Pt6AuZn5 (#71) was studied in r2SCAN, harmonic, where its highest r2SCAN phonon frequency equals 217 cm-1, its minimum r2SCAN phonon frequency at cell-doubling zone-boundary points (negative if imaginary) equals 40 cm-1, its high-to-low edge ratio of the lowest-lying vibrational band gap at the r2SCAN level (1 if no gap opens) equals 1, its 1D u_rms(Pt) at 0 K (r2SCAN) equals 0.03102 Å, its ⟨F⟩_Pt (r²SCAN) equals 149 N/m and its 1D u_rms(Pt) at 298 K (r2SCAN) equals 0.075 Å.
Within PBE0, Sc3Al5O12 (Ia-3d) is found to have a calculated minimum direct band gap of 6.67 eV, a theoretical density of 3.87 g/cm³ and an energy above the convex hull of competing phases of 32 meV per atom.
Within r2SCAN+rVV10, the (01-15) face of Sb8Te3 (#166) is found to have an E_surf of 0.48 J m⁻².
Ba3Gd2O5(O2) (#12) was studied in HSE06, where its calculated energy gap equals 4.33 eV.
Rb2AgScF6 (Fm-3m) (gap: HSE06, wavelength: 193, thickness: 500) was studied in an independent-particle absorption spectrum (r2SCAN, shifted to HSE06's gap), where its calculated optical absorption edge minus bandgap equals 0.96 eV, its n at 193 nm equals 1.66 and its refractive-index anisotropy at 193 nm equals 0.000.
NdBr2Cl (#6) was studied in derived from HSE06, and from the Bethe-Salpeter equation (on r2SCAN's bands, from G0W0's gap), with any spin-orbit correction, where its optical gap (first bright exciton, SOC-corrected) equals 5.42 eV.
La2PbHO (#119) was studied in r2SCAN+rVV10, where its total magnetic moment per atom equals 0.00 μ_B/atom.
Within r2SCAN, LiInGeO4 (Pnma) is found to have an average volume per atom of 11.7 Å³ per atom.
Within r2SCAN, Sr3Al3NbSi2O14 (#150) is found to have a r2SCAN-calculated ε_inf of 3.11.
Within r2SCAN+rVV10, SrNiTeO6 (#149) is found to have a shear modulus μ of 56 GPa and a Young's modulus of 144 GPa.
The (31-1) face of rubidium lithium molybdate (#9) was studied in r2SCAN, where its E_surf equals 0.36 J m⁻².
Within HSE06, Nd2PbO (#122) is found to have an enthalpy of formation of -1.69 eV/atom.
Within Boltzmann equation in r2SCAN+rVV10, Cd5Te4S (#160) is found to have a κph anisotropy ratio (max/min, 300 K, r2SCAN-BTE) of 1.11, a minimum principal component of κph(300 K) from the BTE at the r²SCAN level of 2.91 W/mK, a mean phonon Γ/ω (r2SCAN+vdW, 300 K) of 3.3 % and a Tr(κL)/3 at 300 K from DFT (r2SCAN) and the Boltzmann transport equation of 3.13 W/mK.
Within r2SCAN, SrGa3Ge (#107) is found to have a theoretical density of 5.70 g/cm³, an energy above the convex hull of competing phases of 44 meV per atom, a crystal binding energy relative to isolated atoms of 3.25 eV/atom and a density of states at the Fermi level of 0.23 per eV per atom.
Within HSEsol, HfSnO4 (#13) is found to have an enthalpy of formation of -2.73 eV/atom.
Within r2SCAN, PbSnTeSe (#160) is found to have a λ (r2SCAN, 0.1 holes/atom) of 1.07, a r2SCAN logarithmically averaged phonon energy ħω_log at a doping of 0.1 holes per atom of 7.4 meV, an anisotropic Tc at a doping of 0.1 holes per atom (r2SCAN) of 7.1 K and a superconducting critical temperature Tc at a hole concentration of 0.1 per atom in r2SCAN of 6.9 K.